DFT results

PdWP2 (palladium tungsten phosphide) (P63/mmc) by PET-OMat-S (machine-learned potential) => enthalpy of formation -0.37 eV atom⁻¹